| Compound | Space group | Theory | Result | measured |
|---|---|---|---|---|
| A15 molybdenum | - | r2SCAN meta-GGA | unscreened plasma energy of free electrons 4.86 eV; lowest plasmon 11.06 eV; plasmonic quality −ε1/ε2 at 633 nm 0.29; sunlight absorbed by an opaque piece 30 %; daylight through a 10 nm film 11 %; mean interband ε2 from 800 to 2500 nm 76 | Mo (Im-3m): plasma energy 5.78 eV (from infrared Drude fit, optical) |
| monoclinic YPt2Zn2 | #11 | r2SCAN meta-GGA | unscreened plasma energy of free electrons 4.40 eV; least unscreened plasma energy over polarisations 3.21 eV; lowest plasmon 12.15 eV; plasmonic quality −ε1/ε2 at 633 nm 0.32; sunlight absorbed by an opaque piece 39 %; daylight through a 10 nm film 35 % | - |
| hexagonal Sc6MgBi2 | #189 | r2SCAN meta-GGA | unscreened plasma energy of free electrons 2.03 eV; least unscreened plasma energy over polarisations 1.63 eV; lowest plasmon 13.56 eV; sunlight absorbed by an opaque piece 52 %; daylight through a 10 nm film 39 %; width of hyperbolic range 0.00 eV | - |
| Ba2PdAuP2 | P-6m2 | r2SCAN+rVV10 | unscreened plasma energy of free electrons 3.46 eV; least unscreened plasma energy over polarisations 0.24 eV; lowest plasmon 1.64 eV; width of clear window above plasmon 0.00 eV; sunlight absorbed by an opaque piece 58 %; daylight through a 10 nm film 46 % | - |
| rhombohedral Li4Pt3Si | #155 | r2SCAN meta-GGA | unscreened plasma energy of free electrons 3.09 eV; lowest plasmon 13.49 eV; sunlight absorbed by an opaque piece 46 %; daylight through a 10 nm film 29 %; width of hyperbolic range 0.00 eV; mean interband ε2 from 800 to 2500 nm 31 | - |
| tetragonal TiTa3Mo4 | #123 | r2SCAN meta-GGA | unscreened plasma energy of free electrons 7.61 eV; lowest plasmon 11.11 eV; plasmonic quality −ε1/ε2 at 633 nm 0.14; sunlight absorbed by an opaque piece 33 %; daylight through a 10 nm film 26 %; width of hyperbolic range 0.00 eV | - |
| tetragonal TiMn5Al4 | #123 | r2SCAN meta-GGA | unscreened plasma energy of free electrons 4.86 eV; least unscreened plasma energy over polarisations 3.78 eV; lowest plasmon 17.44 eV; sunlight absorbed by an opaque piece 44 %; daylight through a 10 nm film 27 %; width of hyperbolic range 0.00 eV | - |
| cubic Ca8N | #225 | r2SCAN meta-GGA | unscreened plasma energy of free electrons 2.66 eV; lowest plasmon 8.87 eV; plasmonic quality −ε1/ε2 at 633 nm 1.3; sunlight absorbed by an opaque piece 37 %; daylight through a 10 nm film 66 %; mean interband ε2 from 800 to 2500 nm 28 | - |
| tetragonal Sc2HfIr5B2 | #127 | r2SCAN meta-GGA | unscreened plasma energy of free electrons 3.62 eV; least unscreened plasma energy over polarisations 0.95 eV; lowest plasmon 17.14 eV; sunlight absorbed by an opaque piece 47 %; daylight through a 10 nm film 23 %; width of hyperbolic range 0.58 eV | - |
| monoclinic Pd4AgS | #15 | r2SCAN meta-GGA | unscreened plasma energy of free electrons 3.61 eV; least unscreened plasma energy over polarisations 3.53 eV; plasmonic quality −ε1/ε2 at 633 nm 0.01; sunlight absorbed by an opaque piece 43 %; daylight through a 10 nm film 25 %; width of hyperbolic range 0.00 eV | - |
| AgSeF6 | P312 | r2SCAN meta-GGA | unscreened plasma energy of free electrons 2.13 eV; least unscreened plasma energy over polarisations 1.88 eV; lowest plasmon 1.88 eV; interband onset 0.85 eV; width of clear window above plasmon 2.47 eV; sunlight absorbed by an opaque piece 78 % | - |
| monoclinic Ca2NiGe2 | #12 | r2SCAN meta-GGA | unscreened plasma energy of free electrons 3.23 eV; least unscreened plasma energy over polarisations 2.27 eV; lowest plasmon 14.36 eV; sunlight absorbed by an opaque piece 52 %; daylight through a 10 nm film 28 %; width of hyperbolic range 0.00 eV | - |
| tetragonal TaPd9In2 | #123 | r2SCAN meta-GGA | unscreened plasma energy of free electrons 3.17 eV; least unscreened plasma energy over polarisations 2.40 eV; plasmonic quality −ε1/ε2 at 633 nm 0.07; sunlight absorbed by an opaque piece 38 %; daylight through a 10 nm film 13 %; width of hyperbolic range 0.00 eV | - |
| cubic BaPtGa | #198 | r2SCAN meta-GGA | unscreened plasma energy of free electrons 3.17 eV; lowest plasmon 10.06 eV; sunlight absorbed by an opaque piece 54 %; daylight through a 10 nm film 29 %; mean interband ε2 from 800 to 2500 nm 16 | - |
| Au2BiP2 | Cmcm | r2SCAN meta-GGA | unscreened plasma energy of free electrons 5.02 eV; least unscreened plasma energy over polarisations 4.57 eV; lowest plasmon 17.11 eV; plasmonic quality −ε1/ε2 at 633 nm 0.20; sunlight absorbed by an opaque piece 41 %; daylight through a 10 nm film 29 % | - |
| tetragonal La2PtZn4Ge3 | #115 | r2SCAN meta-GGA | unscreened plasma energy of free electrons 3.76 eV; least unscreened plasma energy over polarisations 2.25 eV; lowest plasmon 13.57 eV; sunlight absorbed by an opaque piece 45 %; daylight through a 10 nm film 19 %; width of hyperbolic range 0.00 eV | - |
| orthorhombic Pd6AuGa2 | #69 | r2SCAN meta-GGA | unscreened plasma energy of free electrons 5.97 eV; least unscreened plasma energy over polarisations 5.69 eV; plasmonic quality −ε1/ε2 at 633 nm 0.52; sunlight absorbed by an opaque piece 34 %; daylight through a 10 nm film 31 %; width of hyperbolic range 0.00 eV | - |
| V12MoGe3 | Pmmm | r2SCAN meta-GGA | unscreened plasma energy of free electrons 2.23 eV; least unscreened plasma energy over polarisations 2.09 eV; lowest plasmon 21.26 eV; plasmonic quality −ε1/ε2 at 633 nm 0.13; sunlight absorbed by an opaque piece 35 %; daylight through a 10 nm film 16 % | - |
| tetragonal Mg4AlSn | #123 | r2SCAN meta-GGA | unscreened plasma energy of free electrons 4.35 eV; least unscreened plasma energy over polarisations 4.02 eV; lowest plasmon 1.29 eV; width of clear window above plasmon 0.00 eV; sunlight absorbed by an opaque piece 46 %; daylight through a 10 nm film 11 % | - |
| monoclinic Hf4Zn2Al5 | #10 | r2SCAN meta-GGA | unscreened plasma energy of free electrons 3.00 eV; least unscreened plasma energy over polarisations 2.26 eV; lowest plasmon 16.75 eV; sunlight absorbed by an opaque piece 42 %; daylight through a 10 nm film 21 %; width of hyperbolic range 0.00 eV | - |
| orthorhombic Er5Ni3Al3Ge4 | #59 | r2SCAN meta-GGA | unscreened plasma energy of free electrons 1.47 eV; least unscreened plasma energy over polarisations 1.19 eV; lowest plasmon 15.98 eV; sunlight absorbed by an opaque piece 48 %; daylight through a 10 nm film 24 %; width of hyperbolic range 0.00 eV | - |
| monoclinic ScMgAg4 | #12 | r2SCAN meta-GGA | unscreened plasma energy of free electrons 5.34 eV; least unscreened plasma energy over polarisations 5.10 eV; lowest plasmon 9.46 eV; plasmonic quality −ε1/ε2 at 633 nm 0.33; sunlight absorbed by an opaque piece 39 %; daylight through a 10 nm film 35 % | - |
| rhombohedral In2Ta2NbS6 | #155 | r2SCAN meta-GGA | unscreened plasma energy of free electrons 2.11 eV; least unscreened plasma energy over polarisations 0.48 eV; lowest plasmon 19.46 eV; sunlight absorbed by an opaque piece 66 %; daylight through a 10 nm film 48 %; width of hyperbolic range 0.30 eV | - |
| tetragonal ZrNbGe | #139 | r2SCAN meta-GGA | unscreened plasma energy of free electrons 4.45 eV; least unscreened plasma energy over polarisations 3.53 eV; lowest plasmon 18.38 eV; sunlight absorbed by an opaque piece 42 %; daylight through a 10 nm film 21 %; width of hyperbolic range 0.00 eV | - |
| orthorhombic La3Ge5 | #63 | r2SCAN meta-GGA | unscreened plasma energy of free electrons 2.80 eV; least unscreened plasma energy over polarisations 2.49 eV; lowest plasmon 13.89 eV; sunlight absorbed by an opaque piece 46 %; daylight through a 10 nm film 23 %; width of hyperbolic range 0.00 eV | - |
| tetragonal Zn2GaAl | #123 | r2SCAN meta-GGA | unscreened plasma energy of free electrons 11.75 eV; least unscreened plasma energy over polarisations 11.36 eV; lowest plasmon 13.98 eV; plasmonic quality −ε1/ε2 at 633 nm 0.98; sunlight absorbed by an opaque piece 12 %; daylight through a 10 nm film 7 % | - |
| cubic Cs4RbCa3Br12 | #229 | r2SCAN+rVV10 | unscreened plasma energy of free electrons 0.87 eV; lowest plasmon 0.56 eV; interband onset 6.00 eV; width of clear window above plasmon 5.44 eV; sunlight absorbed by an opaque piece 94 %; daylight through a 10 nm film 99 % | - |
| tetragonal HfAg2Zn3 | #123 | r2SCAN meta-GGA | unscreened plasma energy of free electrons 5.68 eV; least unscreened plasma energy over polarisations 4.38 eV; lowest plasmon 13.18 eV; plasmonic quality −ε1/ε2 at 633 nm 1.3; sunlight absorbed by an opaque piece 30 %; daylight through a 10 nm film 38 % | - |
| orthorhombic Pd3Ag4Au | #71 | r2SCAN meta-GGA | unscreened plasma energy of free electrons 6.30 eV; least unscreened plasma energy over polarisations 6.02 eV; plasmonic quality −ε1/ε2 at 633 nm 0.63; sunlight absorbed by an opaque piece 32 %; daylight through a 10 nm film 33 %; width of hyperbolic range 0.00 eV | - |
| hexagonal Ti2CrB6 | #191 | r2SCAN meta-GGA | unscreened plasma energy of free electrons 3.37 eV; lowest plasmon 23.49 eV; sunlight absorbed by an opaque piece 43 %; daylight through a 10 nm film 23 %; width of hyperbolic range 0.00 eV; mean interband ε2 from 800 to 2500 nm 40 | - |
| NbNiAu | P-6m2 | r2SCAN meta-GGA | unscreened plasma energy of free electrons 5.81 eV; least unscreened plasma energy over polarisations 5.13 eV; lowest plasmon 13.04 eV; sunlight absorbed by an opaque piece 38 %; daylight through a 10 nm film 11 %; width of hyperbolic range 0.00 eV | - |
| orthorhombic SrPd3Si | #74 | r2SCAN meta-GGA | unscreened plasma energy of free electrons 3.91 eV; least unscreened plasma energy over polarisations 3.48 eV; sunlight absorbed by an opaque piece 46 %; daylight through a 10 nm film 27 %; width of hyperbolic range 0.00 eV; mean interband ε2 from 800 to 2500 nm 20 | - |